First-principles data

Within rev-vdW-DF2, the reaction ScI* + H* → Sc* + HI* on Sc/Si-terminated ScSi(010) (axes c < a < b) (remark: the saddle is mainly another motion than the bond's breaking) is found to have a stretched Sc-I bond length in the TS geometry (bond breaking) of 4.32 Å, a forming I-H bond distance at the TS of 1.75 Å, a magnitude of the TS imaginary frequency with the slab atoms held fixed of 279 cm-1, a Bader charge on the adsorbate in the transition state (net) of -0.07 e and a ΔZPE‡ (forward) of -0.06 eV.